MACE-MPA-0 (machine-learned potential) run on Ti2Nb3N5 (space group R-3m), -0.5% biaxial strain in the (11-20) plane finished: strain energy = 0.735 meV per atom, avg. in-plane stress (+ = tension) = -2.286 GPa
DFT-PBEsol run on orthorhombic InAl5Sb6 (space group C222), +3.6% uniaxial strain along [100] finished: strain energy = 6.298 meV per atom, σ (uniaxial, tension positive) = 1.943 GPa
PET-MAD-S 1.6 (machine-learned potential) run on γ-Ge3N4 (space group Fd-3m), -1.5% biaxial strain in the (001) plane finished: strain energy = 5.942 meV per atom, avg. in-plane stress (+ = tension) = -6.545 GPa
DFT (LDA) run on CuPt-ordered InAlP2, -4.5% biaxial strain in the (0001) plane finished: strain energy = 49.82 meV per atom, avg. in-plane stress (+ = tension) = -8.238 GPa
MACE-MPA-0 (machine-learned potential) run on Ta2AsP (space group Imm2), +1% uniaxial strain along [010] finished: strain energy = 1.389 meV per atom, σ (uniaxial, tension positive) = 2.687 GPa
DFT-PBE run on cubic CaSO4 (space group F-43m), +2% uniaxial strain along [111], other dimensions held finished: strain energy = 1.351 meV per atom, σ (uniaxial, tension positive) = 1.140 GPa
DFT (LDA) run on cubic YRh3C (space group Pm-3m), +3% uniaxial strain along [111], other dimensions held finished: strain energy = 12.98 meV per atom, σ (uniaxial, tension positive) = 9.700 GPa
SevenNet-0 (machine-learned potential) run on HfZrNb2O8 (space group P-4m2), +3% biaxial strain in the (001) plane finished: strain energy = 26.11 meV per atom, avg. in-plane stress (+ = tension) = 12.13 GPa
PET-OMat-S (machine-learned potential) run on orthorhombic Hf3Ti2NbN6 (space group Amm2), +2.25% shear strain between [001] and [010] finished: strain energy = 2.533 meV per atom, shear stress = 3.384 GPa
DFT (LDA) run on As, 2D sheet, -1% biaxial strain in its plane (remark: doubtful) finished: strain energy = 2.434 meV per atom
PET-MAD-S 1.6 (machine-learned potential) run on tetragonal BaCaTi2O6 (space group P4/mmm), +1.5% biaxial strain in the (001) plane finished: strain energy = 6.023 meV per atom, avg. in-plane stress (+ = tension) = 5.162 GPa
SevenNet-l3i5 (machine-learned potential) run on Hf3NbFe8 (space group P3m1), -0.8% uniaxial strain along [0001] finished: strain energy = 0.521 meV per atom, σ (uniaxial, tension positive) = -1.501 GPa
PET-OMAD-S (machine-learned potential) run on rhombohedral AuCuSn2 (space group R3), +2% biaxial strain in the (0001) plane finished: strain energy = 6.639 meV per atom, avg. in-plane stress (+ = tension) = 2.590 GPa
PBE+D3(BJ) run on monoclinic SnPtS4 (space group P2/m), -2.25% biaxial strain in the (001) plane finished: strain energy = 7.348 meV per atom, avg. in-plane stress (+ = tension) = -2.606 GPa
PET-OMAD-S (machine-learned potential) run on AgCl (space group F-43m), +3% uniaxial strain along [110], other dimensions held finished: strain energy = 3.270 meV per atom, σ (uniaxial, tension positive) = 1.374 GPa
DFT-PBEsol run on monoclinic HfTi3O8 (space group Pm), -1% biaxial strain in the (001) plane finished: strain energy = 0.551 meV per atom, avg. in-plane stress (+ = tension) = -0.380 GPa
SevenNet-l3i5 (machine-learned potential) run on WMoO6 (space group Cmcm), -3% biaxial strain in the (001) plane finished: strain energy = 31.70 meV per atom, avg. in-plane stress (+ = tension) = -12.61 GPa
DFT-PBEsol run on trigonal La2YLuO6 (space group P3m1), -0.75% biaxial strain in the (0001) plane finished: strain energy = 1.483 meV per atom, avg. in-plane stress (+ = tension) = -2.084 GPa
PET-OMat-S+D3(BJ) (machine-learned potential) run on La2Ti2O7 (space group Cmc21), -1.2% uniaxial strain along [010] finished: strain energy = 1.107 meV per atom, σ (uniaxial, tension positive) = -2.386 GPa
CHGNet 0.3.0 (machine-learned potential) run on GaI3O9 (space group P63), +2.4% biaxial strain in the (0001) plane finished: strain energy = 2.517 meV per atom, avg. in-plane stress (+ = tension) = 1.053 GPa
DFT (LDA) run on HfZrO4 (space group P-4m2), +2.4% biaxial strain in the (001) plane, other dimensions held finished: strain energy = 23.88 meV per atom, avg. in-plane stress (+ = tension) = 14.17 GPa
DFT-PBE run on CdCl2, 2D sheet, +0.8% biaxial strain in its plane finished: strain energy = 0.676 meV per atom, average in-plane stress (tensile positive) = 0.299 N/m
DFT-r2SCAN run on triclinic Si3GeN4SeO (space group P1), +1.5% biaxial strain in the (100) plane, other dimensions held finished: strain energy = 6.503 meV per atom, avg. in-plane stress (+ = tension) = 5.221 GPa
MACE-MPA-0+D3(BJ) (machine-learned potential) run on wurtzite GaN (space group P63mc), -3% biaxial strain in the (11-20) plane finished: strain energy = 22.23 meV per atom, avg. in-plane stress (+ = tension) = -10.41 GPa
PET-OMat-S (machine-learned potential) run on orthorhombic EuZnSiSe4 (space group Ama2), +0.5% biaxial strain in the (010) plane finished: strain energy = 0.268 meV per atom, avg. in-plane stress (+ = tension) = 0.308 GPa
DFT-PBE run on NaCu7O4 (space group C2/m), +3% shear strain between [010] and [001] finished: strain energy = 0.192 meV per atom, shear stress = 0.173 GPa
MACE-MPA-0 (machine-learned potential) run on trigonal Cd2SSe (space group P3m1), +1.5% biaxial strain in the (11-20) plane finished: strain energy = 2.599 meV per atom, avg. in-plane stress (+ = tension) = 0.995 GPa
MACE-MPA-0 (machine-learned potential) run on orthorhombic TiSi (space group Cmmm), +1% uniaxial strain along [010] finished: strain energy = 0.199 meV per atom, σ (uniaxial, tension positive) = 0.457 GPa
PET-MAD-S 1.6 (machine-learned potential) run on NbMn (space group R-3m), +1.5% shear strain between [1-100] and [0001] finished: strain energy = 0.506 meV per atom, shear stress = 0.649 GPa
DFT-r2SCAN run on beta-TaNO (space group P21/c), -3.6% uniaxial strain along [001] finished: strain energy = 18.72 meV per atom, σ (uniaxial, tension positive) = -14.72 GPa
PET-OMat-S (machine-learned potential) run on α-NbPd3, +1.2% biaxial strain in the (100) plane finished: strain energy = 2.972 meV per atom, avg. in-plane stress (+ = tension) = 2.533 GPa
PET-OMAD-S (machine-learned potential) run on monoclinic Ta2W2Ge3Si5 (space group Pm), +3.6% uniaxial strain along [001], other dimensions held finished: strain energy = 20.54 meV per atom, σ (uniaxial, tension positive) = 11.94 GPa